| Compound | System | Method | Remark | Result |
|---|---|---|---|---|
| non-crystalline Ga-Zn oxide of metal composition Ga:Zn = 1:2 | Zn atom (neighbours O at 1.91, 2.03 and 2.05 Å; H at 1.66 Å; nearest metal Zn at 2.55 Å; 1.66 Å from the defect) at an O vacancy holding two H (charge 0; as two H on metals; the missing O was bonded to 1 Ga and 3 Zn; nearest metals Ga at 1.7 Å, Zn at 2.2 Å, Zn at 2.4 Å, Zn at 2.5 Å and Zn at 3.3 Å) | HSE06 ΔSCF on r²SCAN geometries | not checked against measurements; a learned potential made the glass; includes a lasting rearrangement of the glass | zinc 2p core-level binding energy minus its mean value in the film without defects 0.31 eV |
| amorphous In-Ga-Zn-O (In:Ga:Zn = 1:3:6) | Zn atom (neighbours O at 1.88, 1.90 and 1.93 Å; nearest metal Zn at 2.84 Å; 2.27 Å from the defect) at an O vacancy (charge +2; the missing O was bonded to 1 Ga and 2 Zn; nearest metals Zn at 2.3 Å, Zn at 2.4 Å, Zn at 2.9 Å, Ga at 3.0 Å and Ga at 3.1 Å) | HSE06 ΔSCF on r²SCAN geometries | not checked against measurements; a learned potential made the glass; includes a lasting rearrangement of the glass; without the cell's charged background, about 0.2 eV higher per unit of positive charge | zinc 2p core-level binding energy minus its mean value in the film without defects 0.74 eV |
| low-density a-InGaZnO4 (ρ = 4.75 g/cm³) | metal with a share of the trapped electrons at interstitial H (charge -1; with two electrons trapped on metals) | HSE06 ΔSCF on r²SCAN geometries | not checked against measurements; a learned potential made the glass; without the cell's charged background, about 0.2 eV higher per unit of positive charge; some sites may ionize in a larger cell; some sites aren't minima in HSE06; some sites include a lasting rearrangement of the glass; most sites are probably less stable than at charge +1 | Zn 2p core-level shift (CLS) averaged over 8 Zn sites and referenced to the mean Zn binding energy in the defect-free film -0.23 eV; minimum Zn 2p core-level binding-energy shift over 8 Zn sites (relative to the Zn mean in the defect-free film) -0.57 eV; Zn 2p BE shift vs. the defect-free film's Zn mean (highest of 8 sites occupied by Zn) 0.19 eV |
| non-crystalline In-Zn oxide of metal composition In:Zn = 1:3 | Zn atom (neighbours O at 1.88, 1.93 and 1.94 Å; nearest metal Zn at 3.01 Å; 2.13 Å from the defect) at an O vacancy (charge +2; the missing O was bonded to 4 Zn; nearest metals Zn at 1.8 Å, Zn at 1.9 Å, Zn at 2.0 Å, Zn at 2.1 Å and Zn at 3.0 Å) | LAK ΔSCF on r²SCAN geometries | not checked against measurements; a learned potential made the glass; without the cell's charged background, about 0.2 eV higher per unit of positive charge | zinc 2p core-level binding energy minus its mean value in the film without defects 0.89 eV |
| amorphous In-Ga-Zn-O (In:Ga:Zn = 3:1:1) | Zn atom (neighbours O at 1.95, 2.08, 2.10 and 2.17 Å; H at 1.70 Å; nearest metal Ga at 2.82 Å; 1.7 Å from the defect) at an O vacancy with one H 2.9 Å away (charge -1; as H on metal; the missing O was bonded to 2 In, 1 Ga and 1 Zn; the metals nearest to the vacant site are In at 1.4 Å, Ga at 1.7 Å, In at 2.5 Å, Zn at 2.5 Å and In at 3.6 Å) | HSE06 ΔSCF on r²SCAN geometries | not checked against measurements; a learned potential made the glass; metals trap two of the electrons, and in HSE06 such forms are almost never as stable as charge +1; without the cell's charged background, about 0.2 eV higher per unit of positive charge | zinc 2p core-level binding energy minus its mean value in the film without defects -0.03 eV |
| non-crystalline Ga-Zn oxide of metal composition Ga:Zn = 1:5 | Zn atom (with a share of the trapped electrons; neighbours O at 1.94, 2.10 and 2.13 Å; nearest metal Zn at 2.38 Å; 1.65 Å from the defect) at an O vacancy (charge 0; the missing O was bonded to 4 Zn; nearest metals Zn at 1.6 Å, Zn at 1.7 Å, Zn at 1.9 Å, Zn at 2.4 Å and Zn at 3.1 Å) | LAK ΔSCF on r²SCAN geometries | not checked against measurements; a learned potential made the glass | zinc 2p core-level binding energy minus its mean value in the film without defects -0.32 eV |
| amorphous HfO2 on amorphous In3GaZn2O8 | Zn atom (bonded to 5 O at 2.02 to 2.29 Å; 2.4 Å from the defect's centre; 0.6 Å into the amorphous In3GaZn2O8 from the interface) at an O vacancy with added H (charge +3; 1.1 Å into the amorphous In3GaZn2O8 from the interface) in a stack | HSE06 ΔSCF | atoms' shifts narrowly missed their lab check; one small model of the interface; includes a wider rearrangement of the stack; atoms move off their sites; the passivant doesn't stay bonded at the defect | Zn 2p CLS vs. the same atom with the defect absent 0.81 eV |
| non-crystalline In-Zn oxide of metal composition In:Zn = 1:2 | Zn atom (with a share of the trapped electrons; neighbours O at 2.00, 2.08 and 2.24 Å; nearest metal Zn at 2.44 Å; 1.53 Å from the defect) at an O vacancy (charge 0; the missing O was bonded to 3 Zn; nearest metals Zn at 1.5 Å, Zn at 1.7 Å, Zn at 1.7 Å, Zn at 2.9 Å and Zn at 3.2 Å) | LAK ΔSCF on r²SCAN geometries | not checked against measurements; a learned potential made the glass | zinc 2p core-level binding energy minus its mean value in the film without defects 0.32 eV |
| amorphous In-Ga-Zn oxide (In:Ga:Zn = 1:1:4) | Zn atom (neighbours O at 1.90 and 1.92 Å; H at 1.60 Å; nearest metal Zn at 2.98 Å; 1.6 Å from the defect) at an O vacancy with one H 3.0 Å away (charge -1; as H on metal; the missing O was bonded to 1 In and 2 Zn; the metals nearest to the vacant site are In at 1.5 Å, Zn at 1.7 Å, Zn at 2.6 Å, Ga at 3.1 Å and Zn at 3.1 Å) | r²SCAN ΔSCF | not checked against measurements; a learned potential made the glass; metals trap two of the electrons, and in HSE06 such forms are almost never as stable as charge +1; without the cell's charged background, about 0.2 eV higher per unit of positive charge | zinc 2p core-level binding energy minus its mean value in the film without defects 0.39 eV |